DFT results

formula & space group & functional & result \\
\hline
FePtCu$_2$ & No. 25 & DFT-r2SCAN & density of states at the Fermi energy including spin-orbit interaction 0.48 per eV per atom; cohesive energy including spin-orbit coupling 4.48 eV atom⁻¹ \\
Ho(NO$_3$)$_3$ & No. 14 & r2SCAN+rVV10 & m$_e$* 4.00 m0 \\
MgIrF$_6$ & No. 149 & DFT-r2SCAN & ΔE$_f$ -2.47 eV atom⁻¹ \\
Ba2Rh3 & P-3m1 & r2SCAN+rVV10 & Ba 5p orbital occupancy per atom 6.0; occupied Ba 5p band centre relative to E$_F$ -13.87 eV; Rh 4d orbital occupancy per atom 8.4; occupied Rh 4d band centre relative to E$_F$ -2.35 eV \\